Simulation summary

r2SCAN+D3(BJ)-ATM run on Cd7S2Te5 (space group R3m, no. 160), neutral Cd vacancy (VCd) (site 1 of 7), cell size N_atoms = 42 (remark: doubtful) finished: net spin moment of the cell = 0.263 μB, largest spin moment on one atom = 0.086 μB
PET-OMat-S (machine-learned potential) run on Heusler Co2MnGa, substitutional Zn on the Mn site (ZnMn), site fraction 1/8 finished: substitution energy = 0.56 eV
GGA-PBEsol run on Ti2ZnO (space group Cmcm), (001) surface, 10.3 Å film finished: surface energy = 1.54 J/m²
HISS run on CoSb2-type RhP2(100) surface, d_slab = 10.6 Å (remark: doubtful: it includes the strain energy of another functional's geometry) finished: surface energy = 1.41 J/m²
HSE run on Th2NSbO, (100)-cut slab, thickness ≈ 10 Å, Hf substituted for the outermost Th finished: calculated band gap = 0.00 eV
r2SCAN+SOC run on Ca2Ru2O7 (space group I41/amd, no. 141), substitutional As on the Ru site (AsRu), site fraction 1/8 finished: density of states within about 0.4 eV of the Fermi level = 0.664 states/eV per atom
EAM (force field) run on CoNiPt2 (space group P4/mmm, no. 123) finished: energy of mixing from CoPt and NiPt in the P4/mmm structure = 0.881 meV/atom
r2SCAN+rVV10 run on Rb3NaW2O8 (space group P-3m1, no. 164), substitutional Ta on the W site (TaW), site fraction 1/6 finished: net spin moment of the cell = 1 μB, largest spin moment on one atom = 0.386 μB
OFR2 run on SrRh2Sn2(100) surface (space group I4/mmm, no. 139), d_slab = 8.8 Å finished: calculated band gap = 0.00 eV
GGA-PBEsol run on Zr3SnO8 (space group P-43m, no. 215) finished: bulk modulus = 225 GPa
GAM run on CaNiCu4 (space group P-6m2, no. 187) finished: formation energy = 0.07 eV per atom
HSE12s run on Fe2Ge, (10-10)-cut slab, thickness ≈ 11 Å, Ni substituted for the outermost Fe finished: density of states within about 0.2 eV of the Fermi level = 0.234 states/eV per atom, spin polarisation near the Fermi level = 2.42 %, largest spin moment on one atom = 3.253 μB
AK13 run on In7P4As3 (space group Cm, no. 8), neutral In vacancy (VIn) (site 1 of 7), cell size N_atoms = 42 (remark: doubtful: the moment doesn't fit the electron count, so bands are partly filled on this k-mesh) finished: net spin moment of the cell = 1.998 μB, largest spin moment on one atom = 0.238 μB
r2SCAN+rVV10 run on Sr2FeNbO6 (space group P21/c), (010) surface, 5.6 Å film (remark: not the ground state) finished: net magnetic moment = 0.50 μB per atom
GGA-PBEsol run on CaIn2O4 (space group Cmcm) finished: formation energy = -2.05 eV per atom
HSE run on La2Pd5Ge2 (space group P4/mmm, no. 123), neutral Pd vacancy (VPd) (12-fold site), cell size N_atoms = 36 finished: density of states within about 0.4 eV of the Fermi level = 0.371 states/eV per atom
HSE06+D3(BJ) run on 1T-VS2, substitutional Al on the vanadium site (Al_V), dopant: Al, 11.1% finished: net spin moment of the cell = 7.973 μB, largest spin moment on one atom = 1.417 μB
GGA-PBEsol run on BaPbHf2O6 (space group Imm2, no. 44) finished: hole mass (harmonic mean over directions) = 1.108 m_e
r2SCAN+SOC run on YSc2Cu (space group Cmcm, no. 63), neutral Cu-on-Sc antisite defect (CuSc), cell size N_atoms = 32 finished: density of states within about 0.4 eV of the Fermi level = 1.005 states/eV per atom
AM05 run on Au4In7Bi (space group P-43m, no. 215), neutral In vacancy (VIn) (site 2 of 3), 24-atom simulation cell, with respect to the elemental phases (remark: doubtful: it includes the strain energy of another functional's geometry) finished: formation energy = 1.35 eV
r²SCAN run on Mo3Se4 (space group R-3, no. 148), substitutional N on the Se site (NSe) (3-fold site), site fraction 1/16 finished: calculated widest gap near the Fermi level = 0.768 eV, calculated gap between filled and empty levels = 0.000 eV [observed: undoped Mo3Se4 (Chevrel phase, R-3): band gap 0 eV (a metal, no gap)]
r2SCAN+SOC run on Ba2Ga3Al4Ge (space group P-4m2), neutral Ga-on-Al antisite (site 3 of 3), 40-atom cell finished: density of states within about 0.4 eV of the Fermi level = 0.242 states/eV per atom
MN15-L run on Y4CNS2 (space group P-3m1, no. 164), neutral N vacancy (VN), cell size N_atoms = 32 finished: density of states within about 0.4 eV of the Fermi level = 0.281 states/eV per atom
r²SCAN run on SnGe2Si5 (space group I-42m, no. 121), neutral Ge vacancy (VGe), 32-atom simulation cell, with respect to the elemental phases finished: formation energy = 3.76 eV